Task: estimate the HISS result for the CoOsF₆(112̄0) surface (R3̄) (10.4 Å thick layer).
Answer: highest spin moment of any atom 2.721 μB

Task: estimate the rVV10 result for a N_S center in SrTlSCl (R3m) (on 1 of 7 sublattice sites) (remark: doubtful: differences from other cells or methods may come from unequal k-meshes, smearings or other settings).
Answer: highest spin moment of any atom 0.728 μB

Q: What does r2SCAN give for NaVF₄ (P2₁/c)?
A: The highest spin moment of any atom is 1.610 μB.

Task: estimate the SCAN+rVV10 result for the LiFeCl₄(100) surface (I4̄) (11.1 Å thick layer).
Answer: highest spin moment of any atom 3.915 μB